1. amorphous Al2O3 on ZnO(11-20), mean line of the regular O atoms inside the amorphous Al2O3 in a stack: PBEsol ΔSCF on HSE06 geometries (remark: one small model of the interface; includes this model's interface dipole) O 1s core-level energy below the ZnO valence band maximum, with one-point calibration to experiment 529.95 eV
2. uncovered (110) face of tungsten, C atom (in C8H13Pt; bonded to H and 2 C) of reacted Pt(MeCp)Me3 (split into C8H13Pt (on W) and CH3 (on W)), coverage 0.88 per nm²: RPBE ΔSCF on r2SCAN+rVV10 geometries (remark: its lab check passed, but had no case like this; other products may be lower) C 1s binding energy (referenced to the Fermi level, calibrated to one measured line) 283.60 eV